{"formula": "NiRhBe2", "sg": "Fm-3m", "xc": "DFT-PBEsol", "phonon-limited resistivity at 300 K along the best direction [μΩ cm]": 3.80, "ratio of the highest to the lowest resistivity by direction": 1.00, "phonon-limited resistivity at 77 K by Ziman's formula [μΩ cm]": 0.39, "rise of the phonon-limited resistivity with temperature at 300 K [% per K]": 0.424, "Drude lifetime of the electrons at 300 K [fs]": 30.2, "plasma energy in PBEsol [eV]": 6.53}
{"formula": "AlNi4Mg3Y16", "sg": "R3m, #160", "xc": "DFT-r2SCAN", "volume [Å³/atom]": 26.5}
{"formula": "CaV2(AsO4)2F2", "sg": "C2", "xc": "r2SCAN+U", "largest atomic moment [μB]": 1.52, "magnetisation [T]": 0.00, "lead of parallel spins over the best other order [meV per magnetic atom]": -4}
{"formula": "GeS2", "sg": "Pa-3, #205", "xc": "r2SCAN+rVV10", "net magnetic moment [μB/atom]": 0.00}
{"formula": "InCdSbTe", "sg": "R3m, #160", "xc": "Boltzmann equation in r2SCAN+rVV10", "share of the lattice thermal conductivity that is tunnelling between modes at 300 K by the Boltzmann equation in r2SCAN [%]": 1.05, "ratio of the best direction's lattice thermal conductivity to the worst's at 300 K by the Boltzmann equation in r2SCAN": 1.05, "lattice thermal conductivity in its worst direction at 300 K by the Boltzmann equation in r2SCAN [W/(m K)]": 5.27, "mean width of the phonons, as a share of their frequency, at 300 K by the Boltzmann equation in r2SCAN [%]": 1.89, "mean lattice thermal conductivity at 300 K by the Boltzmann equation in r2SCAN [W/(m K)]": 5.45}
{"formula": "D019 Al3Y", "xc": "r2SCAN, from the Fermi surface", "mean plasma frequency [eV]": 4.41}
{"formula": "PbHfB2O6", "sg": "R-3, #148", "xc": "r2SCAN, harmonic", "lowest optical phonon at Γ (negative if imaginary) by r2SCAN [cm⁻¹]": 71, "highest phonon at Γ without the LO shift by r2SCAN [cm⁻¹]": 1250, "lowest phonon among the waves that double the cell (negative if imaginary) by r2SCAN [cm⁻¹]": 38, "most imaginary phonon (negative, or 0 if there is none) by r2SCAN [cm⁻¹]": 0, "top of the phonon spectrum by r2SCAN [cm⁻¹]": 1373, "mean phonon frequency by r2SCAN [cm⁻¹]": 489}
{"formula": "VO2(B)", "sg": "C2/m, #12", "xc": "r2SCAN, harmonic", "top of the phonon spectrum by r2SCAN [cm⁻¹]": 869, "lowest phonon among the waves that double the cell (negative if imaginary) by r2SCAN [cm⁻¹]": 71, "ratio of the lowest phonon gap's upper edge to its lower (1 if there is no gap) by r2SCAN": 1.28, "harmonic heat capacity per volume at 298 K by r2SCAN [MJ/(m³·K)]": 2.767}
{"formula": "CeLiRbO3", "sg": "Cmcm, #63", "xc": "DFT-r2SCAN", "density [g/cm³]": 4.74, "energy above competing phases [meV/atom]": -7, "cohesive energy [eV/atom]": 5.19}
{"formula": "BaSr3O4", "sg": "Pm-3m", "xc": "DFT-r2SCAN", "lattice thermal conductivity in its best direction at 300 K by the Boltzmann equation in r2SCAN [W/(m K)]": 4.01}
{"formula": "Fe3CoAl4", "sg": "P4/mmm", "xc": "DFT-r2SCAN", "shear modulus [GPa]": 99, "Young's modulus [GPa]": 243}
{"formula": "ZrCuCsSe3", "sg": "Cmcm, #63", "xc": "DD-RSH-CAM with spin-orbit coupling", "calculated excess of the least direct gap over the band gap by DD-RSH-CAM [eV]": 0.00}